DFT results

## Zr5Si3/Si (111) stack, with segregated As
r²SCAN with HSE06 band edges results
remark: this method failed its lab check
Schottky barrier height for electrons: 0.43 eV
Schottky barrier height for holes: 0.68 eV

## P-3m1 Pr2O2Se(0001) on P3121 Te(10-10)
r²SCAN+rVV10 results
separation work: 0.41 J m-2
closest atomic contact across the interface: 2.59 Å
interfacial dipole shift: -0.45 eV

## Ba/AlGaSb2 (001) stack
r²SCAN with HSE06 band edges results
remark: this method failed a lab check: a barrier's change between two contacts on one III–V crystal; this method failed a lab check: a barrier's change between two nitrides or other such compounds on Si or Ge
Schottky barrier height for electrons: 0.13 eV
Schottky barrier height for holes: 0.71 eV

## interstitial hydrogen at the interface of germanium grown on (001)-oriented Si0.25Ge0.75, 1.59×10¹⁴ per cm²
HSE06 results
remark: the alloy is an ordered stand-in
energy of an interstitial in Si0.25Ge0.75 away from the interface, relative to the main interface site: -0.11 eV
energy difference, interfacial interstitial minus principal interface site: 0.00 eV
energy of the interstitial configuration in the interior of germanium, measured from the primary interface site: 0.06 eV

## Pmmn TaNi3(010) on R3m InSe(0001)
r²SCAN+rVV10 with HSE06 band edges results
remark: this method failed a lab check: a barrier's change between two metals on one substrate
Schottky barrier height for electrons: 0.36 eV
Schottky barrier height for holes: 0.76 eV

## cubic YN (100) with a cubic ZnSe (100) overlayer
r²SCAN+rVV10 results
separation work: 1.14 J m-2
closest atomic contact across the interface: 1.98 Å
interfacial dipole shift: 1.61 eV

## orthorhombic MoO3 (100) with a monoclinic Sc2Si2O7 (110) overlayer
r²SCAN+rVV10 results
separation work: 0.32 J m-2
closest atomic contact across the interface: 2.41 Å
interfacial dipole shift: 0.56 eV

## cubic NbRuSb (100) with a tetragonal NbPd3 (001) overlayer
r²SCAN+rVV10 results
closest atomic contact across the interface: 2.55 Å
interfacial dipole shift: 0.85 eV